First-principles data

Task: estimate the r2SCAN result for monoclinic Ba3P3N7(010) surface (P2/c) (2 Ba termination above N, from the bulk band edges).
Answer: ionization potential 2.0 eV

Task: estimate the r2SCAN result for orthorhombic Ta3B4(011) surface (Immm) (a half-occupied layer of Ta termination above B and, on the other side, a half-occupied layer of Ta termination above Ta and Ta).
Answer: mean surface energy 3.82 J/m² and mean tensile surface stress averaged over directions 3.3 N/m